DFT results

Calculations on Y8S7 (I4/mmm) with LDA yield a calculated HOMO-LUMO gap of 0.000 eV.
With rVV10, we obtain for a P_Se center (site 5 of 5) in Hf₃ZrSe₅Te₃ (Cm) (dopant: P, 10%) a calculated HOMO-LUMO gap of 0.000 eV.
Calculations on a Rb substitutional on K (next to 4 K, 3 Mg and 4 Sn) in K<sub>4</sub>MgCdSn<sub>2</sub> (P-6m2) (substitution level 1/16) with HSE06 yield a calculated HOMO-LUMO gap of 0.000 eV.
With HSE06, we obtain for a V_B (q = 0) center (site 1 of 2) in Ga₂BP₃ (P3m1) (48-atom supercell) a calculated HOMO-LUMO gap of 0.000 eV and a largest on-site spin moment of 0.137 Bohr magnetons.
Calculations on a V_C (q = 0) center (site 2 of 6) in Si₂C₃ (Cm) (50-atom supercell) with HSE06 yield a calculated HOMO-LUMO gap of 0.578 eV.
With r2SCAN, we obtain for a Mo_Hg center in Cu₂HgSnS₄ (I-42m) (1/4 substitution) (remark: doubtful: the moment doesn't fit the electron count, so bands are partly filled on this k-mesh) a calculated HOMO-LUMO gap of 0.000 eV.
With HSE06, we obtain for a F_O center (site 1 of 2) in Na₅PuO₆ (C2/m) (1/18 substitution) a calculated HOMO-LUMO gap of 2.739 eV, a total magnetic moment per cell of 4 Bohr magnetons and a largest on-site spin moment of 2.093 Bohr magnetons.
Calculations on a neutral Sn interstitial in SnGe2Si5 (P-42m) (32-atom cell) with PBEsol yield a calculated HOMO-LUMO gap of 0.000 eV.
With PBEsol, we obtain for a Pd_Sc center (site 1 of 2) in Sc₂S₃ (Fddd) (1/16 substitution) a calculated HOMO-LUMO gap of 0.119 eV.
With HSE06, we obtain for a Pb_Sn center in Cu₂CdSnS₂Se₂ (Fmm2) (1/4 substitution) a calculated HOMO-LUMO gap of 0.639 eV.
Calculations on W substituting for V in scheelite-type ScVO4 (I41/a) (1 in 8) with DD-RSH-CAM yield a calculated HOMO-LUMO gap of 3.770 eV, a total magnetic moment per cell of 1 Bohr magnetons and a largest on-site spin moment of 0.842 Bohr magnetons.
With GW (G0W0 from r2SCAN), we obtain for In substituting for Hf in La2Hf3O9 (I23) (1 in 6) a calculated HOMO-LUMO gap of 2.043 eV.